Calculations on a magnesium atom occupying a titanium lattice site (Mg$_{Ti}$) (11-fold site) in trigonal Ti$_6$GeSi$_2$ in P31m (1/18 substitution) with DFT-PBEsol yield a density of states N(E) averaged over approximately E$_F$ ± 0.4 eV of 0.750 states/eV per atom.
With DFT-PBEsol, we obtain for cubic Y$_6$LuGaO in F$\bar{4}$3m a density of states N(E) averaged over approximately E$_F$ ± 0.4 eV of 1.024 states/eV per atom and an enthalpy of mixing ΔH$_{mix}$ from the Fm$\bar{3}$m end members Y$_6$Ga$_2$O and Y$_6$Lu$_2$O of 46.10 meV per atom.